Simulation summary

BaAu2In2 [C2/m]; r²SCAN; width of the hyperbolic region: 0.00 eV; mean ε2 over 800–2500 nm (interband only, no Drude term): 34
SrAg4Zn2 [I4/mmm]; r²SCAN; width of the hyperbolic region: 0.00 eV; mean ε2 over 800–2500 nm (interband only, no Drude term): 40